Calculated properties

crystal  symmetry  case  functional  remark  result
InGaZnO4 with an amorphous structure  -  O atom (neighbours Ga at 1.83 Å (which has 4 O), Zn at 1.95 Å (4 O), In at 2.06 Å (5 O); 2.53 Å from the defect) at an O vacancy (charge 0; the missing O was bonded to 1 In and 2 Zn; nearest metals Zn at 1.9 Å, In at 1.9 Å, Zn at 2.3 Å, Ga at 2.8 Å and Ga at 3.0 Å)  LAK on r2SCAN geometries  such values missed their lab check; a learned potential made the glass  oxygen-17 quadrupolar coupling C_Q 5.28 MHz; EFG asymmetry parameter η 0.39
amorphous SiO2 with 4.1 OH per 100 Å² of surface  -  reaction [C2H3O2]* + Ru(dmbd)(CO)3 → [C2H3O2]Ru(dmbd)(CO)2* + CO (Ru(dmbd)(CO)3 = tricarbonyl(2,3-dimethylbutadiene)ruthenium) at a full inhibitor layer of acetic acid (bound by AcOH + OH* → C2H3O2* + H2O; 3.4 per nm²), A = 1.45 nm² per cell  ωB97M-V//r2SCAN+rVV10  not checked against measurements; one patch of a glass that a learned potential made; the slab has a lower form  E(adsorbed products) − E(separated reactants) 0.29 eV; ΔE_rxn (separated reactants → separated products) 0.48 eV
monoclinic HfO2  P21/c  ruthenium dopant on a hafnium site (RuHf), charge +1, spin 3/2, about C1 symmetry, nucleus: O with 1 Ru at 2.06 Å and 3 Hf at 2.20 to 2.43 Å, 2.06 Å from the atom with the most spin  DD-PBE0 on HSE06 geometries  -  a_iso(¹⁷O) -3.86 MHz; electron–nuclear dipolar coupling constant T for ¹⁷O (A∥ = A_iso + 2T) 3.17 MHz; e²qQ/h for ¹⁷O -3.75 MHz; N↑ − N↓ in the atom's Voronoi cell 0.097 electrons